Simulation summary

[transition-state theory on HSE06-D3(BJ)//r2SCAN+rVV10] dimerized Si(100)-(2×1) slab bearing one OH per dimer along one side of the row and one H per dimer along the other, reaction Si-H* + MoCl5 → Si-MoCl4* + HCl, 1.18 nm² supercell, gas pressure 10 Pa (remark: r2SCAN+rVV10 missed its lab check on sticking probabilities; a lower path may exist; a lower, reacted state exists; includes a surface proton's move; its electronic state is in doubt; with estimated vibrations): decadic logarithm of the rate coefficient in s⁻¹ for reaction out of the adsorbed state at 250 °C = 1.3
[transition-state theory on ωB97M-V//r2SCAN+rVV10] NH2/NH-terminated amorphous Si3N4 (4.3 NH2/nm², 4.3 NH/nm²), reaction N-H* + HfCl4 → N-HfCl3* + HCl at a full inhibitor layer of octylphosphonic acid (bound by OctPO3H2 + NH2* → PC8H18O3* + NH3; 4.3 per nm²), less one molecule per cell,, 1.16 nm² supercell, gas pressure 10 Pa (remark: not checked against measurements; its edge-sharing tetrahedra may be unusually reactive; one patch of a glass that a learned potential made; the reference layer relaxed to a lower form; the slab has a lower form; with estimated vibrations): decadic logarithm of the rate coefficient in s⁻¹ for reaction out of the adsorbed state at 250 °C = -0.7
[transition-state theory on optB88-vdW//r2SCAN+rVV10] clean Cu(111), reaction CoCp(CO)2 → Co(CO)2* + C5H5* (CoCp(CO)2 = dicarbonyl(cyclopentadienyl)cobalt) at a full inhibitor layer of butanethiol (bound by BuSH → C4H9S* + ½ H2; 6.1 per nm²), 1.48 nm² supercell, gas pressure 10 Pa (remark: not checked against measurements; a structure isn't fully relaxed; from a constrained structure, not a true saddle; the inhibitors move aside, over an unknown barrier; with estimated vibrations): decadic logarithm of the rate coefficient in s⁻¹ for reaction out of the adsorbed state at 250 °C = -51.4
[transition-state theory on ωB97M-V//r2SCAN+rVV10] OH-terminated amorphous HfO2 (6.7 OH nm⁻²), reaction HfCl4 → HfCl3* + Cl* at a full inhibitor layer of FC6H4NH2 (bound by FC6H4NH2 + OH* → C6H5NF* + H2O; 3.3 per nm²), less one molecule per cell,, 1.19 nm² supercell, gas pressure 10 Pa (remark: not checked against measurements; one patch of a glass that a learned potential made; with estimated vibrations): decadic logarithm of the rate coefficient in s⁻¹ for reaction out of the adsorbed state at 250 °C = -1.2
[transition-state theory on optB88-vdW//r2SCAN+rVV10] clean W(110), reaction Mo(cht)(CO)3 → Mo(cht)(CO)2* + CO* (Mo(cht)(CO)3 = tricarbonyl(cycloheptatriene)molybdenum) at a full inhibitor layer of butanethiol (bound by BuSH → C4H9S* + ½ H2; 6.1 per nm²), 1.48 nm² supercell, gas pressure 10 Pa (remark: not checked against measurements; from a constrained structure, not a true saddle; its electronic state is in doubt; the inhibitors move aside, over an unknown barrier; with estimated vibrations): decadic logarithm of the rate coefficient in s⁻¹ for reaction out of the adsorbed state at 250 °C = -66.4
[transition-state theory on optB88-vdW//r2SCAN+rVV10] clean Mo(110), reaction [C3H4F3S]* + MoO2Cl2 → Cl* + [C3H4F3S]MoO2Cl* at a full inhibitor layer of CF3C2H4SH (bound by CF3C2H4SH → C3H4SF3* + ½ H2; 5.9 per nm²), less one molecule per cell,, 1.54 nm² supercell, gas pressure 10 Pa (remark: not checked against measurements; from a constrained structure, not a true saddle; the reference layer relaxed to a lower form; the top may be a constrained point on the way into the layer; with estimated vibrations): decadic logarithm of the rate coefficient in s⁻¹ for reaction out of the adsorbed state at 400 °C = 2.6
[transition-state theory on ωB97M-V//r2SCAN+rVV10] OH-terminated amorphous SiO2 (4.1 OH nm⁻²), reaction Ru(tmm)(CO)3 → Ru(tmm)(CO)2* + CO (Ru(tmm)(CO)3 = tricarbonyl(trimethylenemethane)ruthenium) at a full inhibitor layer of (dimethylamino)dimethyl(3,3,3-trifluoropropyl)silane (bound by SiMe2(C2H4CF3)(NMe2) + H* → SiC5H10F3* + C2H7N; 2.1 per nm²), less one molecule per cell,, 1.45 nm² supercell, gas pressure 10 Pa (remark: not checked against measurements; one patch of a glass that a learned potential made; the slab has a lower form; with estimated vibrations): decadic logarithm of the rate coefficient in s⁻¹ for reaction out of the adsorbed state at 250 °C = -3.6
[transition-state theory on rev-vdW-DF2//r2SCAN+rVV10] bare Ru(0001), reaction Ru(tmm)(CO)3 → C7H5O3Ru* + H* (by C-H scission; Ru(tmm)(CO)3 = tricarbonyl(trimethylenemethane)ruthenium) at a full inhibitor layer of FC6H4NH2 (bound by FC6H4NH2 → C6H5NF* + ½ H2; 2.5 per nm²), less one molecule per cell,, 1.57 nm² cell, gas at 10 Pa (remark: not checked against measurements; from a constrained structure, not a true saddle; the rate leaves out the wait in a deeper state, so may be far too fast; the top may be a constrained point on the way into the layer; with estimated vibrations): decadic logarithm of the rate coefficient in s⁻¹ for reaction out of the adsorbed state at 250 °C = 7.4